When the reaction Co(Cp)* → Co* + (Cp)* on Al/Co-terminated CoAl(110) is calculated with r²SCAN+rVV10//rev-vdW-DF2 (remark: this method puts whole depositions too far uphill; the energy of spin polarization is rev-vdW-DF2's; the program warned about an electronic state; the slab's lower magnetic state isn't used), the reaction energy (each species adsorbed separately) is 0.85 eV.